DFT results

cesium lutetium arsenide Cs3LuAs2 (#72) / r2SCAN+rVV10 / E_form: -0.9 eV/atom
NbRh3B (Pm-3m) / DFT (r2SCAN) / E_form: -0.3 eV/atom
Li-Mg compound LiMg3 (#123) / DFT (r2SCAN) / E_form: 0.0 eV/atom
DyH2 (Fm-3m) / DFT (r2SCAN) / E_form: -0.8 eV/atom; vs experiment: formation enthalpy = -52.7 kcal/mol (from dissociation pressures)
potassium zirconium selenide KZrSe2 (#166) / DFT (r2SCAN) / E_form: -1.6 eV/atom
Mg3O2(OH)2 (#166) / DFT (r2SCAN) / E_form: -2.3 eV/atom
Tl3OBr (#194) / HSE06+D3 / E_form: -0.6 eV/atom
Ca-Ni-In compound Ca3Ni5In (#164) / DFT (PBE) / E_form: -0.2 eV/atom
lutetium yttrium titanium germanide LuYTi4Ge2 (#38) / DFT (r2SCAN) / E_form: -0.6 eV/atom
CsAu5Sn4 (P-3m1) / DFT (PBE) / E_form: -0.2 eV/atom
CsCu2Se2 (I4/mmm) / DFT (PBE) / E_form: -0.5 eV/atom
Ca2(PF6)2ClF (#2) / DFT (r2SCAN) / E_form: -3.2 eV/atom
RbRaBaPt (P3m1) / r2SCAN+rVV10 / E_form: -0.5 eV/atom
aluminium antimonide / HSE06+D3 / E_form: -0.2 eV/atom; vs experiment: formation enthalpy = -50.2 kJ/mol (zincblende, 300 K)
KLi2TaTe4 (I-42m) / r2SCAN+rVV10 / E_form: -0.8 eV/atom
A15 Mo3Al (#223) / DFT (r2SCAN) / E_form: -0.3 eV/atom
Sc3Te4I (#8) / r2SCAN+rVV10 / E_form: -1.4 eV/atom
molybdenum dinitride (#187) / r2SCAN+rVV10 / E_form: -0.5 eV/atom
BiB3O6 (Pca21) / DFT (r2SCAN) / E_form: -2.3 eV/atom
La-Rh-Bi compound LaRhBi (#62) / DFT (r2SCAN) / E_form: -0.9 eV/atom
YbRh (Pm-3m) / r2SCAN+rVV10 / E_form: -0.7 eV/atom
Pa-U compound Pa3U (#221) / DFT (PBE) / E_form: 0.1 eV/atom
lithium lead zinc oxide Li2PbZnO4 (#31) / r2SCAN+rVV10 / E_form: -1.6 eV/atom
Pr-Pd-Cd compound Pr6Pd13Cd4 (#229) / DFT (r2SCAN) / E_form: -0.8 eV/atom
KCuSc2S4 (R3m) / DFT (r2SCAN) / E_form: -1.8 eV/atom
calcium mercury thorium nitride Ca2HgTh3N4 (#166) / DFT (r2SCAN) / E_form: -1.4 eV/atom
NbOCl2F (#36) / r2SCAN+rVV10 / E_form: -2.4 eV/atom
TlPbPO4 (#62) / vdW-DF3-opt2 / E_form: -1.9 eV/atom
Sc2O2Te (P-3m1) / DFT (r2SCAN) / E_form: -2.9 eV/atom
LaZrSi (P4/nmm) / DFT (r2SCAN) / E_form: -0.6 eV/atom
ThP (Fm-3m) / DFT (r2SCAN) / E_form: -1.7 eV/atom; vs experiment: formation enthalpy = -361.3 kJ/mol (298 K, relative to white phosphorus)
strontium metaborate (#60) / DFT (r2SCAN) / E_form: -2.9 eV/atom